With DFT-PBEsol, we obtain for Nb₂VRe (P2/m, No. 10) a lowest ω_opt(Γ) (< 0 if imaginary) of 156.9 cm-1.
Calculations on a sheet of Ge2SbAlS5 (-1.6% biaxial strain in its plane) with DFT-PBEsol (remark: doubtful) yield a CBM depth below vacuum of 4.2 eV.
Calculations on PbCdF₄ (P4/mmm, No. 123) with PW91 yield a harmonic average of the effective mass of holes over crystal directions of 2.386 m0.
Calculations on Cd2SeTe (R3m) (-1% biaxial strain in the (0001) plane) with DFT-PBE yield an energy relative to the unstrained structure of 1.454 meV per atom and an average in-plane stress (tensile positive) of -0.716 GPa.